Calculated properties

Q: What does r²SCAN+SOC give for zinc-blende TlBi (remark: doubtful: it includes the strain energy of another functional's geometry)?
A: The formation energy is 0.09 eV atom⁻¹.

Q: What does PET-OMat-S (machine-learned potential) give for AlFe2Si (space group Fm-3m, #225)?
A: The formation energy is -0.46 eV atom⁻¹.

Q: What does PET-OMat-S (machine-learned potential) give for SnGe2N4 (space group Imma)?
A: The formation energy is 0.13 eV atom⁻¹.

Task: estimate the r²SCAN result for LiZnPTe2Se2 (space group C2, #5) (remark: doubtful: it includes the strain energy of another functional's geometry).
Answer: formation energy -0.46 eV atom⁻¹

Q: What does PBE give for L10 PtZn?
A: The formation energy is -0.55 eV atom⁻¹.

Task: estimate the PBE result for Cs2TiCl3Br3 (space group R3m, #160) (remark: doubtful: it includes the strain energy of another functional's geometry).
Answer: formation energy -1.76 eV atom⁻¹

Task: estimate the PET-OMat-S (machine-learned potential) result for Si3GeSn2 (space group Imm2, #44).
Answer: formation energy 0.13 eV atom⁻¹

Q: What does PBEsol+D3 give for a sheet of Ga2TeSe (space group R3m) (1 layer)?
A: The formation energy is -0.35 eV atom⁻¹.

Q: What does PBE give for HfSiC2 (space group R3m, #160)?
A: The formation energy is -0.02 eV atom⁻¹.

Q: What does PBEsol give for InGa2Al3P6 (space group P31m, #157)?
A: The formation energy is -0.45 eV atom⁻¹.

Q: What does PBE give for CrGeTe2 (space group Pnnm, #58) (remark: doubtful: it includes the strain energy of another functional's geometry)?
A: The formation energy is 0.02 eV atom⁻¹.

Q: What does SCAN give for PtAuGe8 (space group C222, #21) (remark: doubtful: it includes the strain energy of another functional's geometry)?
A: The formation energy is -0.02 eV atom⁻¹.